| compound | case | method | remark | log10 of the uptake rate on hydroxylated Si over that on HfO2 (250 °C) |
|---|---|---|---|---|
| Si(100)-(2×1), with one OH and one H on each dimer, and every OH on the same side of the row versus amorphous HfO2 with 6.7 OH per nm² | initial uptake of MoO2Cl2 after the inhibitor (dimethylamino)trimethylsilane (100 Pa; a full layer wherever it stays), precursor at 10 Pa | transition-state theory on optB88-vdW//r2SCAN+rVV10 (no better than guessing on published processes) | r2SCAN+rVV10 missed its lab check on sticking probabilities; first steps on ideal surfaces, not a film's selectivity; one patch of a glass that a learned potential made; this approach missed its lab check on selectivity; uptake on hydroxylated Si may be too low | -21.4 |